| Formula | System | Method | Remark | Carbon 1s ionisation energy referred to the adsorbate-free surface's vacuum level after calibration against a single measured line [eV] |
|---|---|---|---|---|
| amorphous SiO2 bearing 4.1 OH groups per square nanometer | C atom (in a molecule with no bond to the surface; bonded to H and 2 O) of intact adsorbed HCOOH, adsorbate coverage of 0.69 per nm² | PBEsol ΔSCF on r2SCAN+rVV10 geometries | its lab check passed, but had no case like this; one small patch, and a learned potential made the glass; the surface is metastable, as it has a lower form; less sure, as electrons probably drifted into a level that the hole pulls down | 295.33 |